compound; space group; case; functional; remark; result
Th2Tl; I4/mcm; (312) facet; PBEsol; -; work function Φ 3.52 eV
Ba7PdTa16O48; P31m; -; B3LYP; the magnetic order is undecided; magnetic moment 0.03 μB/atom
BaSrO2; R-3m; interstitial Al atom; r2SCAN; -; "relaxation volume Ω_rel of an interstitial aluminum atom 11.1 Å^3; change in total magnetic moment of the cell on adding one Al atom 0.00 μ_B"
Be16Ge8Si8BiP31; P1; -; r2SCANh; -; calculated band gap Eg 1.39 eV
K2Ga4O7; P21/c; (10-2) facet; band alignment in G0W0 (on r2SCAN's bands); -; "quasiparticle ionisation energy (IE) from G_0W_0 8.41 eV; electron affinity χ of the lowest-energy surface from G_0W_0 3.03 eV"
Co3N; P6322; -; r2SCAN; -; magnetic moment 0.00 μB/atom
Dy4Cd; I4/mmm; -; PBEsol; -; volume 27.7 Å³/atom
Bi2MgO6; P42/mnm; -; r2SCAN+rVV10; -; volume 12.6 Å³/atom